DFT results

When SrSnS$_{2}$ (P2$_{1}$/c) is calculated with r²SCAN (remark: doubtful: it includes the strain energy of another functional's geometry), the enthalpy of formation is -1.47 eV atom⁻¹.
We ran PBEsol on HfSi$_{3}$C$_{4}$ (P3m1) (remark: doubtful: it includes the strain energy of another functional's geometry) and found that its enthalpy of formation is -0.14 eV atom⁻¹.